DFT results

[rev-vdW-DF2] surface-bound AlH₂I on aluminum-terminated Ni₂Al₃(101̄1) (remark: this method missed its lab check on binding energies): harmonic free energy of adsorption at 10 Pa (200 °C) = -1.22 eV, harmonic free energy of adsorption at 10 Pa (300 °C) = -0.96 eV, harmonic free energy of adsorption at 10 Pa (400 °C) = -0.70 eV
[rev-vdW-DF2//r2SCAN+rVV10] initially bare Rh(111), after adsorbing 1.3 O per nm², reaction O(g) → O(surface), 0.75 nm² cell (remark: r2SCAN+rVV10 missed its lab check; its electronic state is in doubt; r2SCAN+rVV10's magnetism here may be an artefact): mean reaction energy (from zero up to this coverage) = -5.29 eV
[r2SCAN+rVV10//rev-vdW-DF2] CH₂CHCH(CH₂)O on the (100) surface of iridium (remark: the same calculation in rev-vdW-DF2 missed its lab check): formation energy (against CH4(g), H2O(g) and H2(g)) = 2.75 eV
[rev-vdW-DF2] (111) face of Ge with one Ge–H bond per top-layer atom, ordered monolayer of the alkyne C12H5F17 (Ge-H* + R-C≡CH → Ge-CH=CHR*, R = 1H,1H,2H,2H-perfluorodecyl), coverage 2.41 molecules nm⁻², 1 per surface cell (remark: this kind of calculation missed its lab check): monolayer thickness (from the uncoated surface's top atom to the molecules', not counting H) = 11.8 Å
[r2SCAN on r2SCAN+rVV10 geometries] fluorinated (101) surface of anatase TiO₂ carrying 5.2 terminal (singly bonded) and 5.2 bridging F per nm², surface Ti atom (bonded to 2 F and 4 O, and to O of the adsorbate; 1.5 Å below the adsorbate-free surface's top heavy atom) beside intact adsorbed HCOOH, at a coverage of 0.86/nm²: Bader charge of Ti (ground state) = 2.39 e, Bader charge of Ti (with the core hole, counting its charge) = 2.19 e
[rev-vdW-DF2] clean Ta(110), ordered monolayer of the alcohol C18H38O (R-OH → RO* + ½ H2, R = octadecyl), coverage 3.72 molecules nm⁻², 2 per surface cell (remark: this kind of calculation missed its lab check): monolayer thickness (from the uncoated surface's top atom to the molecules', not counting H) = 16.9 Å
[B3LYP-D4/C-PCM] second transition state in the aqueous cleavage of the Si-C bond of Si(OH)2F-CH2SiH3 (a cluster model of SiC or SiCO) by OH⁻ with N(CH3)4⁺, 3 further explicit waters, etchant at 1 mol/L, its parts already together, associative path; at this point: Si-C breaks and H transfer: Si-C distance (bond to the leaving group) = 2.854 Å, magnitude of the imaginary frequency = 299 cm-1
[HSE] wurtzite GaN (P63mc), Mn on Ga's site next to Si on Ga's site, charge 0, spin 5/2, about Cs symmetry, nucleus: Mn with 4 N at 2.07 to 2.13 Å, part of the defect and with the most spin (remark: not checked against measurements): quadrupole coupling eQVzz/h of ⁵⁵Mn = 19.1 MHz, field-gradient asymmetry η = 0.08